Computed values

formula	space group	functional	ΔEf [eV atom⁻¹]
tetragonal CuGe2O5	I4/mcm, #140	r²SCAN	-1.38
orthorhombic SrCrSnAs2	Pbcm, #57	r²SCAN	-0.50
orthorhombic CuRu2O6	Pbcn, #60	r2SCAN+U	-1.06
MgB50C2	P-42m	r²SCAN	-0.05
monoclinic Ba11Fe6O8(AsO4)8	C2/m, #12	r2SCAN+U	-2.28
monoclinic AlB3C3	P21/c, #14	r²SCAN	-0.07
orthorhombic Cu2SiS3	Cmc21, #36	r²SCAN	-0.55
Li5AgHg3Sb4	P-43m	r2SCAN+rVV10	-0.38